rhombohedral perovskite cesium germanium tribromide
functional: r²SCAN+SOC
undoped thermopower S at 600 K with relaxation time inversely proportional to the DOS: 838 μV/K
undoped thermopower S at 900 K with relaxation time inversely proportional to the DOS: 606 μV/K

ullmannite-type BiIrSe
functional: r²SCAN+SOC
remark: The undoped crystal's own electrons and holes change the coefficient by 10 μV/K or more up to 10¹⁸ per cm³ at 600 K and up to 10¹⁹ at 900 K, and the second set's often at heavier doping and lower temperature too. Those values hang on the gap, and on giving electrons and holes the same relaxation time. r2SCAN usually makes a gap too narrow. HSE06 gives these bands a gap of 1.00 eV
undoped thermopower S at 300 K with relaxation time inversely proportional to the DOS: -122 μV/K
undoped thermopower S at 600 K with relaxation time inversely proportional to the DOS: -83 μV/K
undoped thermopower S at 900 K with relaxation time inversely proportional to the DOS: -41 μV/K

rhombohedral Bi2TeI (space group R-3m, No. 166)
functional: HSE06+SOC
undoped thermopower S at 300 K with relaxation time inversely proportional to the DOS: -66 μV/K
undoped thermopower S at 600 K with relaxation time inversely proportional to the DOS: -34 μV/K
undoped thermopower S at 900 K with relaxation time inversely proportional to the DOS: -12 μV/K

half-Heusler ThRhSb
functional: r²SCAN+SOC
remark: The undoped crystal's own electrons and holes change the coefficient by 10 μV/K or more up to 10¹⁹ per cm³ at 900 K, and the second set's often at heavier doping and lower temperature too. Those values hang on the gap, and on giving electrons and holes the same relaxation time. HSE06 gives these bands a gap of 1.15 eV
undoped thermopower S at 600 K with relaxation time inversely proportional to the DOS: -184 μV/K
undoped thermopower S at 900 K with relaxation time inversely proportional to the DOS: -208 μV/K

rhombohedral Te2Se (space group R3m, No. 160)
functional: HSE06+SOC
undoped thermopower S at 300 K with relaxation time inversely proportional to the DOS: -675 μV/K
undoped thermopower S at 600 K with relaxation time inversely proportional to the DOS: -328 μV/K
undoped thermopower S at 900 K with relaxation time inversely proportional to the DOS: -211 μV/K

tetragonal BaCaSi (space group P4/nmm, No. 129)
functional: r²SCAN+SOC
remark: The undoped crystal's own electrons and holes change the coefficient by 10 μV/K or more up to 10¹⁸ per cm³ at 300 K, up to 10²⁰ at 600 K and up to 10²⁰ at 900 K, and the second set's often at heavier doping and lower temperature too. Those values, of which some even have their sign reversed, hang on the gap, and on giving electrons and holes the same relaxation time. r2SCAN usually makes a gap too narrow. HSE06 gives these bands a gap of 0.44 eV
undoped thermopower S at 300 K with relaxation time inversely proportional to the DOS: -347 μV/K
undoped thermopower S at 600 K with relaxation time inversely proportional to the DOS: -187 μV/K
undoped thermopower S at 900 K with relaxation time inversely proportional to the DOS: -132 μV/K

tetragonal NiSi3P4 (space group I-42m, No. 121)
functional: r²SCAN+SOC
remark: The undoped crystal's own electrons and holes change the coefficient by 10 μV/K or more up to 10¹⁹ per cm³ at 600 K and up to 10²⁰ at 900 K, and the second set's often at heavier doping and lower temperature too. Those values hang on the gap, and on giving electrons and holes the same relaxation time. r2SCAN usually makes a gap too narrow. HSE06 gives these bands a gap of 0.90 eV
undoped thermopower S at 300 K with relaxation time inversely proportional to the DOS: 233 μV/K
undoped thermopower S at 600 K with relaxation time inversely proportional to the DOS: 47 μV/K
undoped thermopower S at 900 K with relaxation time inversely proportional to the DOS: -19 μV/K

pyrite-type magnesium ditelluride
functional: r²SCAN+SOC
undoped thermopower S at 900 K with relaxation time inversely proportional to the DOS: -226 μV/K